r²SCAN run on NiNbO4 (Immm), on the lattice of FeNbO4 finished: density of states within about 0.4 eV of the Fermi energy = 0.305 states/eV per atom, largest single-site spin moment (m_max) = 0.935 Bohr magnetons
LDA run on orthorhombic W2ReO9 (Cmmm), +0.75% uniaxial strain along [100] finished: mean atomic volume = 13.3 Å³ per atom